We ran DFT (r2SCAN) on a neutral Br-on-Cl antisite in a sheet of ZrBrCl (36-atom cell) and found that its electron affinity (EA) is 3.97 eV. We ran HISS on the (010) ordered CdSe0.2Te0.8 surface (Imm2) (11.3 Å film) and found that its electron affinity (EA) is 3.82 eV. When a neutral W interstitial in V2WMoS8 (P-6m2) (36-atom cell) is calculated with rVV10, the electronic density of states near the Fermi level (within about 0.4 eV) is 0.347 states/eV per atom, the spin polarisation near the Fermi level is -13.03 %, the total magnetic moment per cell is 2.33 μB and the maximum spin magnetic moment on a single atom is 0.707 μB. We ran r2SCAN+SOC on the (110) ordered PdIn0.5Al0.5 surface (P4/mmm) (8.6 Å film) (remark: doubtful: it includes the strain energy of another functional's geometry) and found that its surface formation energy is 1.10 J/m2. When a neutral Ti-site vacancy (next to 8 Ni and 6 Ti) in Ni2MoTi3 (P4/mmm) (24-atom cell) is calculated with hybrid DFT (HSE06), the electronic density of states near the Fermi level (within about 0.4 eV) is 0.644 states/eV per atom. We ran r2SCAN+D3(BJ)-ATM on the (010) Ti2V2O7 surface (C2/m) (4.3 Å film) and found that its maximum spin magnetic moment on a single atom is 1.545 μB. We ran HISS on a neutral F-site vacancy (site 1 of 3) in a sheet of In3SeF7 (33-atom cell) (remark: doubtful) and found that its electron affinity (EA) is 3.95 eV. When Mo8V3 (C2/m) is calculated with HISS, the electronic density of states near the Fermi level (within about 0.4 eV) is 0.411 states/eV per atom. When a two-dimensional (2D) nanosheet of NiCl2 (P63mc) (2 layers) is calculated with r2SCAN+rVV10, the mean nearest-neighbour (NN) spacing is 2.389 Å, the out-of-plane distance between the outermost atoms is 8.384 Å and the average interlayer distance d is 5.742 Å. When the (110) Al5Ir4Ta surface (P4/mmm) (8.3 Å film) is calculated with hybrid DFT (HSE06), the WF is 4.88 eV. We ran HSEsol on the (110) surface of MgZrZn2 (Fm-3m) (20.7 Å film) and found that its electronic density of states near the Fermi level (within about 0.2 eV) is 0.323 states/eV per atom. When the (001) ScYN2 surface (I41/amd) (9.3 Å film) is calculated with HISS, the valence band maximum below the vacuum level is 4.00 eV.